Calculated properties

1. MgZnO2 (Pmm2), P-4m2 order: DFT-r2SCAN energy relative to the Pm ordering -1.743 meV/atom